When rhombohedral BiO3Ti [No. 167] is calculated with SevenNet-l3i5 (machine-learned potential), the volume per atom is 12 Å3/atom.